TaNi₅ (space group P2/m) was studied in DFT-r2SCAN, where its volume equals 11 Å^3/atom.
Within HISS, the (110) face of monoclinic ZrO₂ (space group P2₁/c) (10.9 Å thick layer) is found to have an ionization potential of 7.4 eV.
Within DFT-PBEsol, Ag₅Al₇ (space group Cmmm) is found to have a density of states N(E) averaged over approximately EF ± 0.4 eV of 0.314 states/eV per atom, an arithmetic mean of the Voigt and Reuss shear moduli of 24.17 GPa, a Hill-averaged Young's modulus of 67.14 GPa and a Hill-averaged Poisson ratio of 0.389.
Within GW (G0W0@PBEsol), Ge₃Bi₁₀Se₂Te₂₁ (space group P3) (dopants close together) is found to have a calculated widest gap in the density of states around EF of 0.523 eV and a calculated HOMO-LUMO gap of 0.523 eV.
Within DFT-HSE06, neutral V(Pt) in Pt₂NiGa (space group P4/mmm) (32-atom supercell) is found to have a density of states N(E) averaged over approximately EF ± 0.4 eV of 0.525 states/eV per atom.
Within N12, Cd(Al) in BaCuZnAl (space group R3m) (substitution level 1/8) (remark: doubtful: it includes the strain energy of another functional's geometry) is found to have a ΔE_sub of 0.3 eV.
Sb substituting for As in Nb2BAs (space group P63/mmc) (1 in 8) was studied in DFT-r2SCAN, where its a-axis lattice constant equals 3.395 Å, its lattice constant c equals 12.11 Å, its ⟨d⟩ from the doped site to its 6 NNs equals 2.749 Å and its ΔV/V (per-atom volumes) equals 1.357 %.
Within EAM (force field), Pt2PdNi4 (space group R3m) (remark: without LO-TO splitting) is found to have a maximum zone-center phonon frequency (no LO-TO splitting) of 289 cm-1.
Within r2SCAN+D3(BJ), a sheet of NiV2Se6 (space group C2/m) (1 layer) is found to have an E_form of -0.5 eV/atom.
Within DFT-r2SCAN, the (112̄0) face of AlB2-type BaGa₂ (13.1 Å thick layer) is found to have a work function of 3.1 eV.
Within DFT-HSE06, a (110)-oriented film of Sc₄PdIn₃ (≈9-Å-thick layer, indices in the ordered crystal's lattice basis) is found to have a calculated band gap Eg of 0.0 eV.
Neutral Cu(Co) in CoAgCu (space group C2/m) (36-atom supercell) was studied in DFT-r2SCAN, where its density of states N(E) averaged over approximately EF ± 0.4 eV equals 0.514 states/eV per atom, its spin polarization near the Fermi level equals -48.27 %, its net μ_spin per cell equals 20.91 μB and its maximum spin magnetic moment on a single atom equals 2.035 μB.
Neutral V(Ca) in CaZnIn (space group Pnma) (relative to the pure elements, supercell of 24 atoms) was studied in DFT-PBEsol, where its ΔEf equals 2.4 eV.
Within MACE-MPA-0 (machine-learned potential), Cl(B) in Ni₂B (space group I4/mcm) (substitution level 1/8) is found to have a ΔE_sub of 3.8 eV.
PdAu2In6 (space group Immm) was studied in DFT-PBEsol, where its bulk modulus equals 78 GPa.
Within DFT-HSE06, the (010) face of Sr₈RhAu₂ (space group C2/m) (9.6 Å thick layer) is found to have a density of states N(E) averaged over approximately EF ± 0.2 eV of 0.504 states/eV per atom.